First-principles data

Within r2SCAN, substitutional Nb on the Al site (Nb_Al) in AlInP2 [#115] is found to have a distance from the Nb atom to its nearest neighbour, P (charge +1) of 2.44 Å, a displacement of the Nb atom from the lattice site (charge +1) of 0.01 Å, a distance from the Nb atom to its nearest neighbour, P (charge 0) of 2.47 Å, a displacement of the Nb atom from the lattice site (charge 0) of 0.01 Å, a distance from the Nb atom to its nearest neighbour, P (charge -1) of 2.49 Å and a displacement of the Nb atom from the lattice site (charge -1) of 0.13 Å.